compound, symmetry, system, method, remark, result
gas-phase ligand exchange Ru(acac)2(CO)2 + AlCl3 → Ru(acac)Cl(CO)2 + Al(acac)Cl2, -, acac: acetylacetonate, ωB97X-D3(BJ), -, reaction entropy at 298 K and 1 bar 25.5 J/(mol K); zero-point contribution to the reaction enthalpy -0.3 kJ/mol
clean α-Al2O3(0001) surface, -, "ligand transfer O* + COF2 → O-COF* + F*, which hands F to a top Al atom (originally bonded to 3 O), surface unit cell of 1.37 nm²", transition-state theory on ωB97M-V//r2SCAN+rVV10, not checked against measurements; a barrierless path may exist; a higher saddle may lie on the way; the saddle covers only a later part of the step, "log10 of the rate constant of crossing the barrier in s⁻¹ (from the adsorbed state, 150 °C) 8.5; log10 of the rate constant of crossing the barrier in s⁻¹ (from the adsorbed state, 250 °C) 9.2; log10 of the rate constant of crossing the barrier in s⁻¹ (from the adsorbed state, 350 °C) 9.7"
the gas-phase protolysis GaF2I + HI → GaFI2 + HF, -, -, ωB97M-V//ωB97X-D3(BJ), this method missed its lab check on activation energies, "activation enthalpy at 298 K (from separated reactants, singlet path) -15.1 kJ/mol"
hydroxyl-covered hexagonal La2O3(0001) bearing 10.0 OH groups per square nanometer, -, "surface O atom (bonded to H and 3 La; donating an H bond to S; 0.7 Å below the adsorbate-free surface's top heavy atom) beside reacted H2S (split into SH (on La) and H (on O)), coverage 0.83 × 10¹⁴ cm⁻²", PBEsol ΔSCF on r2SCAN+rVV10 geometries, "its lab check passed, but had no case like this; one of several forms of this termination; the surface is metastable, as it has a lower form; the substrate's O line converged slowly; other products may be lower; a little less sure, as it converged slowly", core-level O 1s binding-energy shift (relative to the substrate's own line) 1.85 eV
reaction Al(C2H5)(Cp)* → Al(C2H5)* + (Cp)* on Al/Cu-terminated θ-CuAl2(101), -, -, harmonic transition-state theory on r2SCAN+rVV10//rev-vdW-DF2, the same calculation in rev-vdW-DF2 missed its lab check on barriers, "log10 of the forward rate constant in s⁻¹ (200 °C) 10.2; log10 of the forward rate constant in s⁻¹ (300 °C) 10.7; log10 of the forward rate constant in s⁻¹ (400 °C) 11.0; log10 of the backward rate constant in s⁻¹ (300 °C, per site at unit coverages) 8.9"
InP (F-43m) with Mn replacing 3.12% of the In atoms (6.1×10²⁰ cm⁻³), -, "q = 0 dopants in a periodic supercell, undoped-host r2SCAN+rVV10 lattice parameters, -43m site symmetry, scalar-relativistic", TASK on r2SCAN geometries, not checked against measurements, shift of the valence band edge on doping (aligned at the host's cores) 0.078 eV; spectral weight kept by the valence band edge 85 %; share of the valence band edge on Mn 6.7 %; spin splitting of the valence band edge (minority minus majority) -0.284 eV; shift of the conduction band edge on doping (aligned at the host's cores) 0.064 eV; spectral weight kept by the conduction band edge 97 %
AlN(10-10) with one NH2 adsorbed at each top-layer Al site and one H at each top-layer N site, -, "Cl atom (bonded to Al) of intact adsorbed AlCl3, coverage 1.08 × 10¹⁴ cm⁻²", PBEsol ΔSCF on r2SCAN+rVV10 geometries, "its lab check passed, but had no case like this", "core-level Cl 2p3/2 binding energy (from the vacuum level of the adsorbate-free surface, calibrated to one measured line) 202.23 eV"
4H-silicon carbide, -, "interstitial F atom complexed with Be replacing Si (F_i–Be_Si), 4H host, defect of charge -1 at the Si site having 4 C atoms between 1.89 and 1.90 Å away", r²SCAN, -, "Bader charge of C (one atom 2.0 Å from the defect's centre) -2.73 e; Bader charge of C (one atom 2.1 Å from the defect's centre) -2.75 e; Bader charge of C (one atom 2.2 Å from the defect's centre, the lower in value of 2 sorts there) -2.77 e; Bader charge of C (one atom 2.2 Å from the defect's centre, the higher in value of 2 sorts there) -1.51 e; Bader charge of Si (mean over 3 atoms 2.9 Å from the defect's centre) 2.72 e; Bader charge of Si (one atom 3.0 Å from the defect's centre) 2.75 e"
diffusion of the pair of substitutional Al and a vacancy on Ta sites along the (0001) twin boundary in WC-type TaN, -, -, RPBE, not checked against measurements; not relaxed in its magnetic state, segregation energy from the same defect in bulk TaN (negative if bound) -1.33 eV
W (tungsten), "Im-3m, cubic", "substitutional-interstitial Al-O pair (Al on the W site), 4.28 Å pair in a 108-site cell, 1 host atom common to both first shells, O–W coordination number 4", PBEsol on rescaled r2SCAN geometries, "not checked against measurements; the interaction reaches far, so further shells and periodic images may matter", binding energy (positive if they attract) -0.011 eV
"SiO2(101) (α-cristobalite, 4.9 single silanols/nm²)", -, "band of the umbrella of CH3 bonded to C (one mode per cell) at the reacting site after the step Hf-O-H* + ZnEt2 → Hf-O-ZnEt* + C2H6 (earlier: HfCl4 binds at O-H and loses Cl as HCl, then H2O replaces the grafted group's Cl with OH, releasing HCl (three times)), 1.6 nm² supercell", GGA-PBEsol, such values missed their lab check in r2SCAN+rVV10; another conformer than in r2SCAN+rVV10; the product may have lower forms, harmonic wavenumber 1341 cm-1
LaCl3(10-10) surface, -, "reaction La* + 3 Cl* + 2 H2(g) → La vacancy + LaH2Cl(g) + 2 HCl(g) at a top La atom (originally bonded to 8 Cl), surface unit cell of 1.96 nm²", ωB97M-V//r2SCAN+rVV10, r2SCAN+rVV10 missed its lab check on which materials etch, overall reaction energy per atom removed 10.23 eV
C_O with added H near the a-HfO2/a-InGaZnO4 interface, -, at a depth of 3.1 Å in amorphous InGaZnO4 from interface 1, HSE, one site in one model; one charge is only metastable; the glass itself may hold the carrier; the passivant doesn't stay bonded at the defect; includes a wider rearrangement of the stack; its depth differs with its charge; this method missed its lab check, transition level above valence band of amorphous InGaZnO4 (+3/-1) 3.23 eV
aqueous Si–N bond cleavage in Si(OH)3-NHSi(NH2)3 (Si3N4 cluster model) by H2O with the assistance of H3PO4, -, "3 additional explicit water molecules, 1 M etchant, associative mechanism", ωB97M-V/SMD//B3LYP-D4, this method missed its lab check; the change with temperature is unreliable; ωB97M-V's Si-N barriers are far below those from measured etch rates, "Gibbs energy barrier at 80 °C (largest rise from the reactants or any minimum reached first) 66.5 kJ/mol; log10 of the Eyring rate per bond in s⁻¹ (80 °C, 1 mol/L of etchant) 3.0; Gibbs energy barrier at 160 °C (largest rise from the reactants or any minimum reached first) 70.8 kJ/mol; log10 of the Eyring rate per bond in s⁻¹ (160 °C, 1 mol/L of etchant) 4.4"
a single Co adatom on one layer of pseudomorphic Zn on Cu(100), -, -, GGA-PBEsol, "the same calculation in r2SCAN+rVV10 missed its lab check on metal adatoms; the adatom is metastable, as it's lower once it enters or rearranges the surface; the adatom is partly embedded, or the surface buckles under it; the added element's arrangement is assumed", adsorption energy from the free atom (negative if bound) -3.997 eV
tantalum nitride Ta4N3, "I4/mmm, tetragonal", "H bound to the N vacancy, lowest-energy N site, H coordinated by 6 Ta, vacancy formation energy included, H referenced to H2 gas and N to the pure element", PBEsol on rescaled r2SCAN geometries, not checked against measurements; a site further from the vacancy may bind it more, solution energy (without zero-point energy) 1.73 eV; solution energy (with zero-point energy from r2SCAN) 1.78 eV
"zinc-blende ZnS(110), with one H2S for each top Zn, a third of them split into SH and H", -, "recoil ejection of Zn(SH) from the surface, kick along the outward normal to the group Zn(SH) as a whole, which has 3 Zn-S bonds to the surface and whose Zn lies 2.71 Å below the highest atom, 1.22 nm² cell at 0 K, one trajectory after a recoil of 10.83 eV", r2SCAN molecular dynamics, -, rise of the Zn(SH) (at 275.52 fs) 6.52 Å
"aqueous conversion of [VO(C6H5O7)(OH)(H2O)]⁻ (octahedral, singlet, ligand bound by 1 alcohol O and 2 carboxyl O, protonated at carboxyl O) to [VO2(C6H6O7)(H2O)]⁻ (square pyramidal, singlet, ligand bound by 1 alcohol O and 1 carboxyl O, protonated at carboxyl O ×2)", -, "balanced by liquid water; ligand, in any protonation state: citrate", ωB97M-V/SMD//B3LYP-D4 with 12 explicit outer waters and a learned potential's vibrations, not checked against measurements; unsure by about 10 kJ/mol, standard Gibbs energy change at 25 °C 3.0 kJ/mol
CH3C(O)2CHC(CH3)O adsorbed on the Ir (100) facet, -, -, RPBE//rev-vdW-DF2, the same calculation in rev-vdW-DF2 missed its lab check, "formation energy (against CH4(g), H2O(g) and H2(g)) 7.28 eV"
ZrN (zirconium nitride), "Fm-3m, cubic", "shear plane (110), shear direction [1-10], isotropic tension held at 2 GPa, remaining stresses relaxed, with the hydrostatically expanded crystal as the stress and strain reference", r²SCAN, -, volume change (at 1.4% shear strain) 0.0 %; volume change (at 3.5% shear strain) 0.2 %; volume change (at 7% shear strain) 0.8 %; volume change (at 10.5% shear strain) 1.8 %
substitutional Ru on Mo sites at the (114)[1-10] symmetric tilt grain boundary of C11b-MoSi2, -, "replacing Mo at the most compressed boundary site, coverage of one solute atom per 0.81 nm²", r²SCAN, not checked against measurements, segregation energy from a substitutional site in bulk MoSi2 (negative if bound) -0.18 eV
anatase (titanium dioxide), -, "Cu replacing Ti (Cu_Ti), total spin moment of 2 μB in the -1 charge state and 1 μB in the -2 charge state", r²SCAN, such energies were too low in their lab check, vertical emission energy if radiative (electron capture at charge -1) 0.33 eV; vertical photoionization energy (electron release from charge -2) 2.04 eV
monoclinic hafnium oxide, "P21/c, monoclinic", "Lu replacing Hf complexed with Lu replacing Hf (Lu_Hf–Lu_Hf), charge -1, spin 1/2, about C1 symmetry, nucleus: O with 3 Hf at 2.05 to 2.15 Å, 2.68 Å from the atom with the most spin", HSE, this charge is never the stable one, principal ¹⁷O hyperfine value (smallest in size) -0.50 MHz; principal ¹⁷O hyperfine value (middle in size) -0.93 MHz; principal ¹⁷O hyperfine value (largest in size) -38.2 MHz; core-polarization part of the isotropic ¹⁷O hyperfine coupling 10.5 MHz
ZnSe (zinc selenide), -, "Zn vacancy complexed with a Se vacancy (V_Zn–V_Se), energetically preferred configuration in each charge state", HSE, not checked against measurements, transition level above the valence band top at a hydrostatic volume change of -1.5% (+1/0) 0.064 eV; transition level above the valence band top at a hydrostatic volume change of +1.5% (+1/0) 0.125 eV; transition level above the valence band top at +2% biaxial strain in the (001) plane in the most favourable orientation (+1/0) 0.073 eV; transition level above the valence band top at -1% strain under uniaxial stress along [110] in the most favourable orientation (+1/0) 0.054 eV; transition level above the valence band top at +1% strain under uniaxial stress along [110] in the most favourable orientation (+1/0) 0.092 eV
Ta-N bond breaking by aqueous HF etchant on surface-oxidized Ta nitride (surface cluster model TaO(OH)2-NHTaO(OH)2), -, "3 additional explicit water molecules, 1 M etchant, pathway in which the metal first binds the incoming group", ωB97M-V/C-PCM//B3LYP-D4, "this method missed its lab check; the metal has fewer neighbors than in many solids, so may react far more easily than its film; the metal may hold too few waters; ωB97M-V's barriers on metals are below measured ones; forms with a further bridge, which can be much lower, were left out", "Gibbs energy barrier at 25 °C (largest rise from the reactants or any minimum reached first) 69.3 kJ/mol; log10 of the Eyring rate per bond in s⁻¹ (25 °C, 1 mol/L of etchant) 0.6"
N diffusion into the Si-terminated MnP-type RhSi(011) surface, -, "cell convention b < a < c, the least tightly bound atom in a 5.1 N/nm² overlayer (4 per cell), the others kept adsorbed, most stable site on the surface → most stable site with depth d ≤ 2.15 Å", rev-vdW-DF2 + harmonic transition-state theory, "not checked against measurements; metastable, as a structure with another adatom moved lies lower; the saddle leads to a state with another adatom moved", log10 of the rate constant in s⁻¹ (200 °C) -4.3; log10 of the rate constant in s⁻¹ (300 °C) -1.3; log10 of the rate constant in s⁻¹ (400 °C) 0.8
monoclinic ZrO2, P21/c, "Os on Zr's site, charge 0, spin 1, about C1 symmetry, nucleus: O with 3 Zr at 2.07 to 2.15 Å, 2.81 Å from the atom with the most spin", PBEsol on HSE06 geometries, -, isotropic ¹⁷O hyperfine coupling a -7.60 MHz; axial ¹⁷O hyperfine coupling b (A∥ = a + 2b) -2.44 MHz; quadrupole coupling eQVzz/h of ¹⁷O 1.39 MHz; net spin on the atom (in its Voronoi cell) 0.035 electrons
a-InGaZnO (In:Ga:Zn = 1:1:2), -, "Ga atom (bonded to 4 O at 1.83 to 1.91 Å) (the higher in coupling of 2 such), melt-quench model no. 8, without defects", HSE06 on r2SCAN geometries, such values missed their lab check; a learned potential made the glass, quadrupole coupling C_Q of ⁷¹Ga -8.0 MHz
"Si0.5Ge0.5(100)-(2×1), with one H on each dimer atom", -, "C atom (in C12H15Ru; bonded to H and 2 C; one of 3 alike) of reacted (benzene)(1,3-cyclohexadiene)ruthenium (turned into C12H15Ru (with H from the slab, on Si)), coverage 0.82 per nm²", HSE06 ΔSCF on r2SCAN+rVV10 geometries, "not checked against measurements; one random arrangement of the alloy; other products may be lower; less sure, as electrons probably drifted into a level that the hole pulls down", "core-level C 1s binding-energy shift (relative to C bonded to H, 2 C and Ru in gaseous Ru(C6H6)(chd), a mean over 6 such atoms) -0.85 eV"
Rh (rhodium), "Fm-3m, cubic", "cleavage along a (111) plane doped with Bi at Rh sites, Γ_Bi = 4.0 nm⁻² (1 per 4 primitive 2D cells), cell charge q = 0, cleaved between atomic planes spaced by 2.19 Å", RPBE on rescaled r2SCAN geometries, the same calculation in r2SCAN missed its lab check, "change in the relaxed work of separation per Bi atom (its segregation energy from the crystal to the new surface, negative if it embrittles) -2.21 eV; relative change in the relaxed work of separation (from the pure crystal's) -37.7 %"
amorphous In-Ga oxide (In:Ga = 1:1), -, "In atom (bonded to 6 O; 3.88 Å from the defect) at an O vacancy holding two H (charge 0; as two H on metals; the missing O was bonded to 2 In and 1 Ga; nearest metals Ga at 1.7 Å, In at 2.2 Å, In at 2.2 Å, In at 3.6 Å and Ga at 3.7 Å)", r²SCAN, not checked against measurements; a learned potential made the glass; with the core hole its sign may differ, initial-state In 1s binding-energy shift (relative to its element's mean in the defect-free film) 0.09 eV; initial-state In 1s binding-energy shift (relative to the same atom without the defect) -0.04 eV
bare GaN (10-10) substrate, -, "Si atom (in C2H7Si; bonded to H and 2 C, and to N of the surface) of reacted SiHMe3 (split into C2H7Si (on N) and CH3 (on Ga)), coverage 1.01 × 10¹⁴ cm⁻²", r2SCAN+rVV10, other products may be lower, bond length Si-H 1.58 Å; shortest bond length Si-C 1.85 Å; longest bond length Si-C 1.86 Å; bond length Si-N (to the surface) 1.74 Å; height above the adsorbate-free surface's top heavy atom 1.7 Å